Computed values

When IrTaTi<sub>2</sub> in Ama2 is calculated with SevenNet-0 (machine-learned potential), the formation energy is -0.57 eV/atom.
When NbNi<sub>2</sub>Rh<sub>2</sub>W in Imm2 is calculated with HSEsol, the theoretical band gap is 0.00 eV.
We ran DFT-PBEsol on Rh<sub>2</sub>Si<sub>2</sub>U in I4/mmm and found that its density of electronic states g(E) within roughly 0.4 eV on either side of the Fermi level is 1.465 states/eV per atom and its largest single-site spin moment (m<sub>max</sub>) is 1.597 μ_B. Measurements on it find an ordered moment of 2 μB (ThCr2Si2 type, for U).
When Cd<sub>5</sub>HgSSe<sub>5</sub> in P3m1 is calculated with DFT-PBEsol, the single-crystal elastic constant C33 is 84.58 GPa, the single-crystal elastic constant C44 is 12.65 GPa, the median energy of optical transitions is 3.978 eV, the ν<sub>VRH</sub> is 0.372, the polycrystalline longitudinal elastic wave velocity v<sub>l</sub> is 3.509 km/s and the transverse acoustic velocity v<sub>T</sub> in polycrystalline form is 1.586 km/s.
When Ag<sub>3</sub>KS<sub>2</sub>Se<sub>2</sub>Zr in Cmm2 is calculated with hybrid DFT (HSE06), the theoretical minimum direct energy gap is 2.928 eV and the hole conductivity effective mass (directional harmonic mean) is 0.771 m₀.
When S<sub>8</sub>W<sub>2</sub>Zr in P-3m1 is calculated with HSEsol, the theoretical band gap is 1.21 eV.
We ran WC on O<sub>3</sub>SrZr in Cmcm and found that its theoretical band gap is 3.43 eV.
We ran PBEsol+DMFT on V2Au3Zn in P4/mmm and found that its largest lasting magnetic moment of any d shell in the paramagnetic regime is 2.143 μ_B and its maximum instantaneous local moment of a d shell is 2.731 μ_B.
We ran DFT (r2SCAN) on CGa<sub>2</sub>S in I-42d and found that its formation energy is -0.30 eV/atom.
When Ti5WRu4 in P4/mmm is calculated with DFT-PBEsol, the density of electronic states g(E) within roughly 0.2 eV on either side of the Fermi level is 0.466 states/eV per atom.
We ran MACE-MPA-0 (machine-learned potential) on Ga<sub>2</sub>In<sub>2</sub>La<sub>2</sub>O in I4/mmm and found that its bulk modulus K is 37 GPa.
When Au<sub>3</sub>Ba<sub>2</sub>P<sub>3</sub> in Immm is calculated with DFT-PBEsol, the theoretical band gap is 0.00 eV.
When SrNi2P2 in I4/mmm (+1.2% biaxial strain in the (110) plane) is calculated with rSCAN, the density of electronic states g(E) within roughly 0.2 eV on either side of the Fermi level is 0.604 states/eV per atom.
We ran WC on AlMnSn in P4/nmm (up-down-up-down spin configuration) and found that its theoretical band gap is 0.00 eV.
When AuCs<sub>2</sub>K<sub>3</sub>O<sub>2</sub>Te in P-4m2 is calculated with SevenNet-0 (machine-learned potential), the shear modulus (VRH average) is 6.48 GPa, the E<sub>Hill</sub> is 17.30 GPa, the single-crystal elastic constant C11 is 30.65 GPa, the single-crystal elastic constant C12 is 7.35 GPa, the single-crystal elastic constant C13 is 8.77 GPa and the single-crystal elastic constant C33 is 49.55 GPa.
We ran DFT-PBEsol on AlB<sub>2</sub>LuO<sub>6</sub> in R-3 ((0001)-plane biaxial strain: +2.4%, cell clamped out of plane) and found that its median energy of optical transitions is 10.76 eV, its elastic strain energy is 15.94 meV/atom and its ⟨σ<sub>∥</sub>⟩ (tension positive) is 11.22 GPa.
We ran DFT (r2SCAN) on C3Si in Pmma (+4.5% biaxial strain in the (001) plane, other dimensions held) and found that its elastic strain energy is 63.11 meV/atom and its ⟨σ<sub>∥</sub>⟩ (tension positive) is 25.62 GPa.
When O<sub>5</sub>Ta<sub>2</sub> in C2/m (external pressure of 3 GPa) is calculated with DFT (LDA), the theoretical band gap is 2.07 eV. As measured, O5Ta2 (phase not stated) at ambient pressure has a band gap of 4.2 eV (300 K).
When SnS2 in R-3m (+1% biaxial strain in the (10-10) plane) is calculated with PET-MAD-S 1.6+D3(BJ) (machine-learned potential), the elastic strain energy is 1.167 meV/atom and the ⟨σ<sub>∥</sub>⟩ (tension positive) is 0.785 GPa.
We ran DFT-PBEsol on Cr<sub>3</sub>Hf<sub>2</sub>Si in P6<sub>3</sub>/mmc and found that its theoretical band gap is 0.00 eV.
When GaIn3N3As in P3m1 is calculated with DFT (r2SCAN), the shear modulus (VRH average) is 36.88 GPa, the E<sub>Hill</sub> is 99.31 GPa, the single-crystal elastic constant C11 is 166.7 GPa, the single-crystal elastic constant C12 is 70.52 GPa, the single-crystal elastic constant C13 is 73.20 GPa and the single-crystal elastic constant C33 is 209.2 GPa.
We ran DFT (LDA) on S<sub>6</sub>SeTeTi<sub>4</sub> in P1 (keeping the Mo<sub>4</sub>S<sub>6</sub>TeSe lattice) and found that its density of electronic states g(E) within roughly 0.4 eV on either side of the Fermi level is 0.553 states/eV per atom.
When TaMoSi2C4 in P3m1 (P3m1 order with 30% unlike pairs) is calculated with DFT-PBEsol, the formation energy is 0.19 eV/atom.
We ran HLE17 on Mg2AsN3 in Cmc21 (+3.38% shear strain between [100] and [001]) and found that its theoretical minimum direct energy gap is 3.344 eV.
We ran DFT-PBEsol on MgCoTi2 in F-43m, no. 216 and found that its formation energy is 0.14 eV/atom.
We ran DFT-PBEsol on AlMg<sub>6</sub>Sn in P4/mmm and found that its density of electronic states g(E) within roughly 0.2 eV on either side of the Fermi level is 0.423 states/eV per atom.
When ordered ScAs<sub>0.5</sub>Sb<sub>0.5</sub> in R-3m is calculated with DFT (r2SCAN), the density of electronic states g(E) within roughly 0.4 eV on either side of the Fermi level is 0.167 states/eV per atom.
We ran hybrid DFT (HSE06) on ordered MgSe<sub>0.125</sub>Te<sub>0.875</sub> in Fmm2 ((100)-plane biaxial strain: +1.5%, cell clamped out of plane) and found that its average electron effective mass is 0.19 m₀.
When Rh3Ni3Ru2Al8 in P4/mmm (+1% biaxial strain in the (001) plane) is calculated with DFT (r2SCAN), the atomic volume is 12.9 Å^3/atom.
When CoNi<sub>2</sub>Si<sub>4</sub> in R-3m is calculated with DFT (r2SCAN), the mass per unit volume is 5.397 g/cm³, the mean nearest-neighbor separation is 2.297 angstrom, the lattice parameter a is 3.575 angstrom, the lattice parameter c is 24.07 angstrom and the average distance from the Si site to its first coordination shell is 2.378 angstrom.
When C7H7NO3S in P-1 is calculated with HSE06+D3(BJ), the theoretical minimum direct energy gap is 3.076 eV.
When CuNiPd<sub>2</sub>Sn<sub>4</sub> in C2/m is calculated with DFT (r2SCAN), the atomic volume is 18.9 Å^3/atom.